First-principles data

DFT-LDA run on Sr2HfZrS5O [Cm] finished: average distance d_avg from O to the 2 nearest atoms = 2.045 angstrom, average distance d_avg from S to the 2 nearest atoms = 2.491 angstrom